triclinic iron(II) dithionate (FeS2O6) in P-1, No. 2 by r2SCAN+U (remark: without scattering by spins) => r2SCAN+U phonon thermal conductivity in the a direction at 300 K from Boltzmann transport theory 2.56 W/m-K, r2SCAN+U phonon thermal conductivity in the b direction at 300 K from the Boltzmann transport equation 1.89 W/m-K, c-axis lattice thermal conductivity at 300 K from the Boltzmann transport equation with r2SCAN+U 1.84 W/m-K, r2SCAN+U Boltzmann-transport lattice thermal conductivity κ_l along the highest-κ direction at 300 K 2.61 W/m-K, average κ_L at 300 K without isotope scattering (r2SCAN+U, phonon BTE) 2.08 W/m-K